Crystal & Symmetry & Case & Method & Remark & Result \\
\hline
gaseous B(OiPr)2 & - & name: diisopropoxoboron & ωB97X-D3(BJ) & - & distance from central B to ligand O 1.346 Å; oxygen–boron–oxygen angle 121 degrees \\
intermediate 1 for Si-N scission in Si(NHSiH$_3$)$_2$(NH$_2$)-NH$_2$ (Si3N4 cluster model) by aqueous OH⁻ & - & 3 further explicit waters, etchant at 1 mol/L, associative path; at this point: adduct & B3LYP-D4/C-PCM & - & Si–N_LG distance (LG: leaving group) 1.791 Å; interatomic distance between Si and O in the new bond 1.825 Å; new bond–leaving group bond angle 89 degrees \\
alpha-Al2O3 & R-3c & Cd on Al's site, in its lowest form at each charge & r2SCAN meta-GGA & not checked against measurements & V$_{rel}$ (q = +1, E$_F$ = VBM) 10.9 Å^3; Ω$_{rel}$ for q = +1 with E$_F$ at the conduction-band minimum 18.8 Å^3 \\
organosilica glass (SiCOH) with Si:CH3 = 3:2 (model composition Si$_{27}$C$_{18}$O$_{45}$H$_{54}$) & - & reaction Si-O + HBr → Si-Br + H-O of one molecule with one Si-O bond, at one 1.64 Å bond picked for a low product, with the attacked Si bonded to 3 O and 1 C, and the leaving O to 2 Si at an angle of 134° to the bond, with the molecule beside it, before it reacts & r2SCAN+rVV10 & the glass is a bond-switching model & partial charge of the attacked silicon from Bader analysis 3.15 e; Bader charge of the leaving oxygen -1.63 e; QTAIM charge of the molecule's Br atom -0.24 e; AIM charge on the hydrogen atom being transferred 0.23 e \\
monoclinic HfZrO$_4$ (HZO) & No. 7 & magnesium replacing hafnium (MgHf), polar orthorhombic phase, Hf and Zr in alternate (001) planes, charge -1, spin 1/2, about C1 symmetry, nucleus: O with 2 Zr at 2.05 to 2.14 Å and 1 Hf at 2.14 Å, 2.79 Å from the atom with the most spin & PBEsol on HSE06 geometries & - & ¹⁷O Fermi contact term -3.83 MHz; ¹⁷O anisotropic HFCC A$_{aniso}$ (A∥ = A$_{iso}$ + 2A_aniso) -4.60 MHz; electric quadrupole interaction constant eQV_zz/h of O-17 1.92 MHz; Voronoi atomic spin population ρ 0.027 electrons \\
(01-12) InF$_3$ surface & - & reaction InH* + 2 F* → In vacancy + InHF2(g) at a top In atom (originally bonded to 6 F), 1.17 nm² surface cell & RPBE//r2SCAN+rVV10 & not checked against measurements; a state may be metastable & ΔE$_{des}$ of the etch product 2.39 eV \\
Si(111), with one H on each top Si atom & - & etch step (*Si)Ge(OH)3 + HF(g) → *SiH + GeF(OH)3(g) (HF breaking the last Ge-Si back bond), 1.15 nm² cell & RPBE//r2SCAN+rVV10 & r2SCAN+rVV10 missed its lab check on barriers & E$_{act}$ (adsorbed reactants → TS) 2.09 eV; transition-state energy minus the sum of the isolated reactant energies 1.74 eV; activation energy of the reverse reaction starting from the adsorbed products 1.97 eV \\
Lu-substituted wurtzite GaN (8.33% cation-site substitution) & - & biaxially strained (-2%) (0001) film, single Ga$_{44}$Lu$_4$N$_{48}$ SQS, coherent polarization reversal through the layered hexagonal phase & r2SCAN+rVV10 & - & cell volume per cation at the saddle point 24.07 Å^3; axial ratio c/a at the transition state 1.767; computed band gap E$_g$ (at the transition state) 2.1 eV \\
splitting of the silicon–nitrogen bond of Si(OH)$_2$-NH in the Si(OH)$_2$NH(SiH$_2$NH) ring, a molecular model of silicon nitride, on reaction with H$_3$PO$_4$ in water & - & 3 extra explicit H2O, [etchant] = 1 M, associative pathway & r2SCAN-D4/SMD//B3LYP-D4 & this method missed its lab check; no saddle was found, so a constrained structure stands in for it & G(TS1) − ΣG(isolated reactants) at 25 °C (Si–O bond formation and 3 H transfers) 0.3 kJ mol⁻¹ \\
the gas-phase protolysis Rh(CH2CHCH2)(CO)2 + HI → RhI(CO)2 + CH3CHCH2 & - & - & ωB97X-D3(BJ) & - & ΔS$_{rxn}$ at 298 K and 1 bar 42.9 J/(mol K); zero-point energy difference (products minus reactants) 10.6 kJ mol⁻¹ \\
diamond-cubic Ge & Fd-3m & Nb on Ge's site & DD-RSH-CAM & - & shortest Nb–Ge bond length, q = +1 2.62 Å; niobium displacement from the lattice site in the +1 charge state 2.24 Å; shortest Nb–Ge bond length, q = 0 2.61 Å; niobium displacement from the lattice site in the 0 charge state 2.26 Å; shortest Nb–Ge bond length, q = -1 2.62 Å; niobium displacement from the lattice site in the -1 charge state 2.30 Å \\
Q³ α-cristobalite SiO$_2$(101) surface (4.9 SiOH nm⁻²) & - & band of the Hf-O stretch of OH bonded to Hf (mixed with the Zr-O stretch of O bonded to Hf and Zr; one mode per cell) at the reacting site after the step Hf-O-H* + ZrCl4 → Hf-O-ZrCl3* + HCl (earlier: HfCl4 binds at O-H and loses Cl as HCl, then H2O replaces the grafted group's Cl with OH, releasing HCl (three times)), cell area 1.6 nm² & r2SCAN+rVV10 & the product may have lower forms & average length of the stretching bonds 1.958 Å; Cartesian harmonic force constant k coupling the two atoms along their bond 20.3 eV/Å²; relative contribution of the named vibration to the band 52 % \\